Si(111):H (1 H per top Si), etch step (*Si)3Si(OH) + H2O(g) → (*Si)2Si(OH)2 + *SiH (H2O breaking the Si-Si back bond), 1.15 nm² cell / r²SCAN+rVV10 (remark: its k-points omit Γ, so the gap may be too wide) / E_HOMO − E_vac of the slab before reaction -4.98 eV / slab LUMO energy vs. vacuum before the reaction step -3.56 eV
α-cristobalite SiO₂(101) at a single-silanol coverage of 4.9 groups/nm², etch step (*O)3SnF + HF(g) → (*O)2SnF2···*OH (HF adding across the Sn-O back bond; Sn in place of the reacting Si atom), 1.63 nm² cell / r²SCAN+rVV10 / E_HOMO − E_vac of the slab before reaction -8.28 eV / slab LUMO energy vs. vacuum before the reaction step -3.32 eV / dipole change Δμ per cell along the outward surface normal (TS minus starting surface) -0.03 e Å